formula, system, method, remark, result
"bare Si(100), with buckled dimers (p(2×2))", "surface Si atom (bonded to 3 Si, and to B of the adsorbate; 0.3 Å below the adsorbate-free surface's top heavy atom) beside reacted BCl3 (split into BCl2 (on Si) and Cl (on Si)), coverage 0.85 per nm²", HSE06 ΔSCF on r2SCAN+rVV10 geometries, "its lab check passed, but had no case like this; other products may be lower", "core-level Si 2p3/2 binding energy (from the vacuum level of the adsorbate-free surface, calibrated to one measured line) 104.45 eV; core-level Si 2p3/2 binding-energy shift (relative to the substrate's own line) 0.15 eV"
substitutional Ni on the Mo site in freestanding 2H-MoS2 monolayer, -, rev-vdW-DF2, -, most stable charge with Fermi level in mid gap 0.00 e